Calculated properties

1. InP, Ag_In defect: the study of a defect (r2SCAN+rVV10, along one configuration coordinate) full width at half-maximum (FWHM) of the defect-related PL band at 300 K 0.20 eV, Huang-Rhys factor of the defect 5.6